Co3 O24 P6 W1 (space group #1) / r²SCAN+U / total spin moment M_spin with spin–orbit coupling (SOC) 6.99 μB per formula unit
Ba6 Bi2 P1 S1 (space group #14) / r²SCAN+rVV10 / total spin moment M_spin with spin–orbit coupling (SOC) 0.96 μB per formula unit
Ni9SnGe2 (space group P4/mmm) / r2SCAN / total spin moment M_spin with spin–orbit coupling (SOC) 0.52 μB per formula unit
K2AgU3Se8 (space group Cm) / r²SCAN+rVV10 / total spin moment M_spin with spin–orbit coupling (SOC) 4.70 μB per formula unit